Cu4MnC2S2 (P1, no. 1)
functional: r²SCAN+rVV10
formation energy: -0.24 eV per atom

FeMnB2 (I41md, no. 109)
functional: DFT-PBEsol
formation energy: -0.48 eV per atom

MgBe4CN2 (R-3m)
functional: DFT-r2SCAN
formation energy: -0.85 eV per atom

defect chalcopyrite cadmium gallium selenide (I-4, no. 82)
functional: r²SCAN+rVV10
formation energy: -0.73 eV per atom

SnAg6Co (Pmmn, no. 59)
functional: DFT-r2SCAN
formation energy: 0.03 eV per atom

Ta2MgN4 (Cm, no. 8)
functional: DFT-r2SCAN
formation energy: -1.20 eV per atom

MnCoN (P4/mmm, no. 123)
functional: DFT-r2SCAN
formation energy: -0.25 eV per atom

LiSrP (F-43m)
functional: DFT-r2SCAN
formation energy: -1.02 eV per atom

NiBi2SrSe5 (C2/m, no. 12)
functional: DFT-r2SCAN
formation energy: -0.75 eV per atom

Ti2BaSe5 (P-3m1, no. 164)
functional: DFT-r2SCAN
formation energy: -1.55 eV per atom

W26S53 (P1, no. 1)
functional: r²SCAN+D4
formation energy: -0.88 eV per atom

InCoBaO4 (P21/m, no. 11)
functional: r²SCAN+U
formation energy: -1.98 eV per atom